First-principles data

formula	case	functional	remark	result
CH2CHCCH* → CH2CHCC* + H* on Mo(110)	-	rev-vdW-DF2	this method missed its lab check	Ea from the adsorbed reactant 1.12 eV; Ea,app (from the gas-phase reactant) -3.78 eV
RuCl(CO)2* → Ru(CO)2* + Cl* on Ru(0001)	-	rev-vdW-DF2	this method missed its lab check	Ea from the adsorbed reactant 0.07 eV
reaction Rh(acac)(cod)* → Rh(cod)* + acac* on Rh(111) precovered with 5.1 H per nm²	1.57 nm² cell, acac: acetylacetonate, cod: 1,5-cyclooctadiene	rev-vdW-DF2	this method missed its lab check on clean surfaces' barriers; DFT didn't follow the whole path; an earlier saddle may be higher	Ea from the adsorbed reactant 0.34 eV; Ea,app (from the gas-phase reactant) -2.25 eV